Calculated properties

Formula & Space group & System & Functional & Remark & Isotropic ²⁷Al hyperfine coupling a [MHz] & Axial ²⁷Al hyperfine coupling b (A∥ = a + 2b) [MHz] \\
\hline
w-AlN & - & Hᵢ-Hf(Al), charge +1, spin 1/2, about Cs symmetry, nucleus: Al with 4 N at 1.88 to 1.90 Å, 3.63 Å from the atom with the most spin & PBEsol on HSE06 geometries & this charge is never the stable one; the isotropic part lacks core polarization & 10.9 & 0.86 \\
θ-Al2O3 & C2/m & Hf on Al's site next to a vacancy of Al, charge +1, spin 3/2, on the Al site with 4 O at a mean 1.77 Å and the Al site with 4 O at a mean 1.77 Å, about Cs symmetry, nucleus: Al with 6 O at 1.87 to 2.00 Å, 1.89 Å from the atom with the most spin, mean of 2 alike & r2SCAN on HSE06 geometries & the ground state is unsure; the isotropic part lacks core polarization & -7.61 & 0.31 \\